Calculated properties

Compound  Space group  Functional  Result  measured
gallium oxide  #148  DFT-PBEsol  enthalpy of formation -1.86 eV per atom  Ga2O3 (C2/m): formation enthalpy -1080 kJ/mol (298 K)
MgPbSe2  #166  LDA (VWN)  computed maximum gap around the Fermi energy 0.650 eV; computed electronic gap between occupied and empty levels 0.650 eV  -